Calculated properties

Formula  Case  Theory  Remark  C_Q (e²qQ/h) of ⁶⁷Zn [MHz]  Electric field gradient asymmetry parameter
low-density a-InGaZnO4 model with ρ = 5.53 g·cm⁻³  Zn atom (bonded to 4 O; 3.72 Å from the defect) at an O vacancy (charge 0; the missing O was bonded to 1 Ga and 3 Zn; nearest metals Zn at 1.7 Å, Ga at 1.8 Å, Zn at 2.2 Å, Zn at 3.3 Å and Zn at 3.5 Å)  DFT (r2SCAN)  such values missed their lab check; a learned potential made the glass; the sign means little, as η is near 1  27.8  0.91